Task: estimate the DFT (r2SCAN) result for V4AlGa (Cmmm).
Answer: volume 13.9 A^3/atom

Task: estimate the PET-OMAD-S (machine-learned potential) result for MoRu6Al5 (Immm, No. 71).
Answer: volume 13.4 A^3/atom